First-principles data

Calculations on BaAu2SiTe4 (I222) with MACE-MPA-0 (machine-learned potential) yield a formation energy of -0.53 eV/atom. With hybrid DFT (HSE06), we obtain for HfTa2Mo (P4/mmm) (remark: doubtful: it includes the strain energy of another functional's geometry) a formation energy of -0.01 eV/atom. Calculations on In2GaAl2N5 (I-4m2) with DFT-PBEsol yield a formation energy of -0.64 eV/atom. Calculations on BaRu2C2 (I4/mmm) with BLYP yield a formation energy of -0.02 eV/atom. With DFT-PBEsol, we obtain for MgTiN2 (R-3m) a formation energy of -1.50 eV/atom. Calculations on TiSnSe2Te2 (C2/m) with DFT-PBEsol yield a formation energy of -0.53 eV/atom. Calculations on TaCrIr10 (C2/m) with SevenNet-0 (machine-learned potential) yield a formation energy of -0.27 eV/atom. With DFT-PBEsol, we obtain for Fr2MnI5Cl (I4mm) a formation energy of -1.12 eV/atom.